Calculated properties

We ran HSE06 on a Mg–Fe defect pair (Mg_Ga–Fe_Ga) in hexagonal GaN (charge -1, spin 5/2, about Cs symmetry, nucleus: Ga with 4 N at 1.91 to 1.96 Å, 3.21 Å from the atom with the most spin, mean of 2 alike) (remark: the isotropic part lacks core polarization) and found that its isotropic hf interaction constant a of ⁶⁹Ga is 6.54 MHz and its ⁶⁹Ga anisotropic hyperfine parameter b (A∥ = a + 2b) is 0.86 MHz.
We ran RPBE//rev-vdW-DF2 on SiH2I2* → SiHI2* + H* over Si-terminated CoSi2(111) in the presence of 1.3 iPr-amd per nm² (1.49 nm² cell, iPr-amd: N,N'-diisopropylacetamidinate) (remark: not checked against measurements) and found that its Δ_rE for separately adsorbed species is 0.02 eV.
When the gas-phase oxidative addition Ru(cod)(CO)2 + HCl → RuH(cod)Cl(CO)2 (cod: 1,5-cyclooctadiene) is calculated with r2SCAN-D4//ωB97X-D3(BJ) (remark: the same calculation in ωB97M-V missed its lab check on transition metals' reaction enthalpies), the enthalpy of reaction at 298 K is -129.1 kJ/mol.
When a loss peak (mostly the scissor of NH2 bonded to Si) in the infrared difference spectrum (after less before, reacting groups only, field normal to the surface, 20 cm-1 line width) of the step N-H* + HfCl4 → N-HfCl3* + HCl on NH2/NH-terminated β-Si3N4(0001) (6.0 NH2 nm⁻², 6.0 NH nm⁻²) (in-plane cell area of 1.5 nm²) is calculated with r2SCAN+rVV10 (remark: not checked against measurements; the product may have lower forms), the IR intensity loss per cell (equivalent single line of the same peak height) is 120 km/mol.
When an O atom (neighbours Ga at 1.87 Å (which has 5 O), Zn at 1.97 Å (4 O), In at 2.18 Å (6 O), In at 2.49 Å (6 O)) in amorphous oxide with a metal composition of In:Ga:Zn = 2:1:3 (no defects, quench #6, broadening = 1 eV, energy calibrated to expt. ZnO peak) is calculated with r2SCAN with half a core hole (remark: not checked against measurements; a learned potential made the glass), the O K-edge XANES peak height (absolute cross section, peak 1 of 4) is 0.83 Mb, the O K-edge XAS intensity at the top of peak 2 of 4 (as a cross section) is 0.86 Mb, the O K-edge XANES intensity at the top of peak 3 of 4 (as a cross section) is 0.74 Mb and the absolute height of the 4th of 4 oxygen K-edge XAS peaks is 0.72 Mb.
We ran DD-PBE0 on HSE06 geometries on a Si–N defect pair (Si_Al–N_O) in theta-Al2O3 (C2/m) (charge +1, spin 1/2, on the Al site with 4 O at a mean 1.77 Å and the O site with 3 Al at a mean 1.79 Å, about C1 symmetry, nucleus: Al with 3 O at 1.74 to 1.78 Å and 1 N at 1.86 Å, 1.86 Å from the atom with the most spin) (remark: the isotropic part lacks core polarization) and found that its isotropic hyperfine parameter a for ²⁷Al is -31.1 MHz and its ²⁷Al anisotropic hyperfine constant b (A∥ = a + 2b) is -0.54 MHz.
When an F atom (bonded to C; F-C 1.35 Å; one of 2 alike) of intact adsorbed hexafluorobutadiene on bare cubic TaN(100), distorted (coverage 0.65 per nm²) is calculated with r2SCAN+rVV10 (remark: the thin slab distorts; the surface is metastable, as it has a lower form; at best metastable, as a reacted form is lower), the height above the topmost non-hydrogen atom of the adsorbate-free surface is 2.4 Å.
When an ordered alloy with Pt on 1 of 16 Mo sites in Mo (Im-3m) (neutral Mo15Pt cell of symmetry Pm-3m, in tension along [100], other stresses relaxed) is calculated with r2SCAN, the ΔV/V_0 at 12.5% tensile strain is 3.9 % and the ΔV/V_0 at 15% tensile strain is 4.0 %.
We ran LAK on r2SCAN geometries on a Ga atom (bonded to 5 O; to 4 O without the defect; 3.05 Å from the defect) at an O vacancy (charge 0; the missing O was bonded to 2 In and 1 Ga; nearest metals Ga at 1.7 Å, In at 1.9 Å, In at 2.4 Å, In at 3.0 Å and Ga at 3.1 Å) in amorphous In-Ga-O with In:Ga = 2:1 (remark: such values missed their lab check; a learned potential made the glass) and found that its ⁷¹Ga QCC (C_Q) is -17.9 MHz.
When the ligand transfer F* + Al(NMe2)3 → NMe2* + AlF(NMe2)2, which hands NMe2 to a top Li atom (originally bonded to 5 F) on LiF (100) surface (surface area of 1.18 nm² per cell) is calculated with rev-vdW-DF2//r2SCAN+rVV10 (remark: not checked against measurements), the binding energy of the reactant on the surface before reaction (negative if bound) is -1.14 eV and the overall reaction energy for the lowest-energy surface structure found, separated reactants to separated products is 1.79 eV.
When the recoil ejection of HfCl from the surface of chlorinated m-HfO2(-111) with 2.3 singly coordinated and 6.9 bridging Cl per nm² (E_recoil = 22.82 eV applied to HfCl as a whole along the outward surface normal, 5 Hf-O and 1 Hf-Cl surface bonds, Hf 2.30 Å below the topmost atom, 1.31 nm² cell, 0 K, single trajectory, desorbing fragment = kicked atoms and any ligands dragged along, minus those lost) is calculated with r2SCAN molecular dynamics, the normal-component kinetic energy of the leaving fragment at 13.02 fs is 21.29 eV, the normal-component kinetic energy of the leaving fragment at 23.43 fs is 19.01 eV, the normal-component kinetic energy of the leaving fragment at 36.77 fs is 15.82 eV, the normal-component kinetic energy of the leaving fragment at 51.66 fs is 12.15 eV, the normal-component kinetic energy of the leaving fragment at 67.17 fs is 8.73 eV and the normal-component kinetic energy of the leaving fragment at 85.72 fs is 5.72 eV.
When the reaction AlCl2* → AlCl* + Cl* (decomposition of an adsorbed fragment; the group's Cl moves to a surface Si atom that is three or more bonds from its site) at neighbouring atoms of two dimers in one row (Si-AlCl2 and Si-Cl) on otherwise clean Si(001)-2×1 (in-plane supercell area of 2.36 nm²) is calculated with r2SCAN+rVV10 (remark: the surface rearranged as it relaxed), the ΔE_ZPE for the activation barrier is 0.02 eV and the zero-point correction to the reaction energy is 0.02 eV.
When CH3NCH2* dissociation to CH2NCH2* + H* at the (111) surface of platinum is calculated with rev-vdW-DF2 (remark: this method missed its lab check), the activation barrier relative to the adsorbed reactant is 0.73 eV and the apparent activation energy relative to the gas-phase reactant is -0.90 eV.
When solid Mn(C5H4I)(CO)3 (C5H4I has SMILES Ic1cc[cH-]c1) (molecular solid, SG P212121, 4 f.u./primitive cell) is calculated with rev-vdW-DF2 (remark: this method missed its lab check on differences between like compounds; melting and decomposition are ignored; this method overstates metal-organics' vapor pressures, on average over tenfold; a very soft mode may overstate the entropy and pressure; this functional's sublimation energies depend on the pseudopotentials), the log10(p_vap/Pa) at 0 °C is -0.8, the log10(p_vap/Pa) at 25 °C is 0.6, the log10(p_vap/Pa) at 50 °C is 1.8, the log10(p_vap/Pa) at 100 °C is 3.7 and the temperature at which the vapour pressure of the solid reaches 1 Torr is 330 K.
When atomic argon (one atom) on freestanding 1L 1H-MoSe2 with one vacancy in the top Se sublayer is calculated with HSE06-D3(BJ) on r2SCAN+rVV10 geometries (remark: r2SCAN+rVV10 missed its lab check on the few such cases measured), the adsorption energy E_ads (upper-face physisorbed state, negative if bound) is -0.197 eV and the adsorption energy (in its physisorption well on the way out below, negative if bound) is -0.130 eV.
We ran G0W0@ωB97X-D3(BJ)//ωB97X-D3(BJ) on gaseous Ga(OEt) (name: ethoxogallium) and found that its BE of occupied level 1 (levels counted from the highest, degeneracies grouped) is 9.2 eV.
When Si–O bond hydrolysis of SiH3-OH in water (3 additional explicit water molecules, pure water, associative mechanism) is calculated with DLPNO-CCSD(T)/CBS//B3LYP-D4 plus ωB97M-V/SMD solvation (remark: this method missed its lab check; the change with temperature is unreliable), the log10 of the reaction rate per bond in 1/s from the Eyring equation for pure water at 80 °C is -4.4 and the log10 of the reaction rate per bond in 1/s from the Eyring equation for pure water at 160 °C is -2.7.
We ran ωB97X-D3(BJ) on the complex of IrHCl2 with Al(CH3)2Cl formed when IrCl3 and AlH(CH3)2 exchange ligands in the gas phase (spin multiplicity 3) and found that its order of the additional chlorine-aluminum bond between the two reacting species from Mayer analysis is 0.94, its Hirshfeld charge of the first reactant fragment is -0.25 e and its sum of atomic spin populations over the first reactant is 1.91.
We ran r2SCAN on the 15 O atoms (those within 4 Å of the defect) at an O vacancy holding one H (charge -1; as H on metal; the missing O was bonded to 1 In and 2 Ga; nearest metals Ga at 1.8 Å, In at 2.1 Å, Ga at 2.1 Å, Ga at 3.4 Å and Ga at 3.6 Å) in amorphous In-Ga-O with In:Ga = 1:5 (remark: not checked against measurements; a learned potential made the glass; metals trap two of the electrons, and in HSE06 such forms are almost never as stable as charge +1; without the cell's charged background, about 0.2 eV higher per unit of positive charge) and found that its mean O 1s binding energy shift in the initial-state approximation, relative to the same atoms without the defect is -0.06 eV.
We ran RPBE on MoSi2 (P6222) (C40 structure, in tension along [10-10], other stresses relaxed) (remark: treated as a metal, though r2SCAN gives it a small gap) and found that its true axial stress σ_t under 1% tensile strain is 3.40 GPa, its true axial stress σ_t under 2.5% tensile strain is 7.85 GPa, its true axial stress σ_t under 5% tensile strain is 13.8 GPa, its true axial stress σ_t under 7.5% tensile strain is 18.1 GPa, its true axial stress σ_t under 10% tensile strain is 20.9 GPa and its true axial stress σ_t under 12.5% tensile strain is 22.2 GPa.
When a Ti atom (in Cl3Ti; bonded to 3 Cl, and to 3 O of the surface) of the adsorbed product of the step TiCl4 → TiCl3* + Cl* on bare r-TiO2(110) (rutile phase) (areal coverage of 0.87 per square nanometer) is calculated with r2SCAN on r2SCAN+rVV10 geometries (remark: the product may have lower forms), the Bader atomic charge q(Ti) in the electronic ground state is 2.16 e, the Bader charge on Ti in the core-hole state, including the charge of the hole is 1.92 e and the change in adsorbate Bader electron population from the ground state to the core-hole state (overestimates electron transfer) is 0.65.
We ran rev-vdW-DF2 on the surface reaction O3* → O2* + O* over Ir(111) in the presence of 1.9 adsorbed acac groups per nm² (1.61 nm² cell, acac: acetylacetonate) (remark: this method missed its lab check on clean surfaces' barriers; an adsorbed state may be short-lived; it may split as it lands; no saddle was found on the path) and found that its top of the proposed energy profile, referenced to the adsorbed reactant is 0.00 eV.
We ran HSE06 on an O vacancy with added NH near the interface of SiO2 on Si0.5Ge0.5(001) strained to Si (0.3 Å from interface 1 on the Si0.5Ge0.5 side) (remark: one site in one model; a metastable level; the passivant doesn't stay bonded at the defect; its rebonding leaves an atom further out short of a bond; this method missed its lab check) and found that its thermodynamic charge transition level ε(-1/-2) referenced to the Si0.5Ge0.5 valence band maximum is 0.58 eV.
We ran r2SCAN on GaN (wurtzite), Fe content 16.7% of cation sites (σ = 0, monodomain, single SQS configuration, Ga40Fe8N48) (remark: not checked against measurements; an electronic state is unsure) and found that its e33 is 0.72 C m⁻², its e31 is -0.38 C m⁻², its e15 is -0.23 C m⁻² and its piezoelectric modulus e31,f of a laterally clamped film is -0.59 C m⁻².
When mode I cleavage on (11-20) in C (P63/mmc) (graphitic phase) is calculated with r2SCAN+rVV10 (remark: this method missed its lab check; may depend on the slab's thickness; the clean faces are a reconstruction, which may need heat to form; leaves out plastic flow and lattice trapping), the Griffith K_Ic for the least tough crack-front direction is 0.99 MPa m^0.5 and the Griffith K_Ic for the toughest crack-front direction is 2.76 MPa m^0.5.
When perovskite SrTiO3 with 4 Bi for Sr and 4 Sc for Ti in 8 formula units (one quasi-random cell, stress-free, space group Cc, pseudocubic axes a ≤ b ≤ c) is calculated with LDA (remark: the same calculation in r2SCAN+rVV10 missed its lab check; the cell is polar, so this may be a frozen ferroelectric's response; omits the quantum motion that keeps real SrTiO3 non-polar), the soft-mode frequency along the a axis is 21 cm-1, the wavenumber of the soft transverse optical phonon polarised along b is 21 cm-1, the soft TO mode frequency for E ∥ c is 21 cm-1, the soft-mode share of the a-axis lattice permittivity is 0.45, the fraction of the b-axis ionic permittivity due to the soft mode is 0.71 and the soft-mode fraction of the ionic dielectric tensor component ε_ion,cc is 0.71.
When B replacing Si at the coincidence heterointerface of the tetragonal polymorph of WSi2, (110) face, and the Ti-terminated (111) face of TiN (0.71 nm² of interface per solute atom, surface cell ratio 4:9, relative rotation 0.2°, residual TiN strain 1.2% / 0.4%) is calculated with r2SCAN (remark: not checked against measurements; an idealized interface, with no sites tried inside the TiN; the conductor would break within itself first), the segregation energy at the TiN fracture surface relative to substitutional solute in bulk WSi2 (negative if favourable) is 0.58 eV.
When the reaction SiI* + H* → HI* + Si* on Si-terminated TaSi2(10-12) precovered with 7.9 Si per nm² (in-plane cell area 1.53 nm²) is calculated with harmonic transition-state theory on r2SCAN+rVV10//rev-vdW-DF2 (remark: the same calculation in rev-vdW-DF2 missed its lab check on clean surfaces' barriers; the surface itself rearranges), the log10 of the forward rate constant in site⁻¹ s⁻¹ at 200 °C and unit coverages is -0.1, the log10 of the forward rate constant in site⁻¹ s⁻¹ at 300 °C and unit coverages is 2.4 and the log10 of the forward rate constant in site⁻¹ s⁻¹ at 400 °C and unit coverages is 4.1.
We ran ωB97X-D3(BJ) on the transition state of the gas-phase protolysis MoO2(acac)2 + CH3CH(CH3)OH → MoO2(CH3CH(CH3)O)(acac) + Hacac (singlet path; Hacac: acetylacetone (enol), acac: acetylacetonate) and found that its bond-breaking Mo···O distance is 2.16 Å, its Mayer bond order of the scissile molybdenum–oxygen bond is 0.47, its bond-breaking H···O distance is 1.19 Å, its Mayer bond order of the scissile hydrogen–oxygen bond is 0.50, its Mo-O distance (forming bond) is 2.01 Å and its MBO of the forming Mo–O bond is 0.60.
When an unsupported 1.87-nm-thick nanosheet with (110) faces, made of OsSi (Pm-3m) (9-layer slab) is calculated with PBEsol on rescaled r2SCAN geometries (remark: not checked against measurements), the excess energy with respect to bulk at 0 K is 0.176 eV atom⁻¹ and the excess energy per unit nominal surface area at 0 K is 2.07 J m⁻².
When the etch reaction SrF2(s) + 2 iPrOH(g) → Sr(OiPr)2(g) + 2 HF(g) of bulk SrF2 (Fm-3m) is calculated with ωB97M-V//r2SCAN+rVV10 (remark: only r2SCAN+rVV10 has a lab check's verdict), the energy of the overall reaction per atom removed is 6.01 eV.
We ran binary-encounter-Bethe (BEB) theory on G0W0 levels//ωB97X-D3(BJ) on gaseous SiPhCl3 (name: trichloro(phenyl)silane) (remark: not checked against measurements) and found that its electron energy at the peak of the ionisation cross section is 70 eV.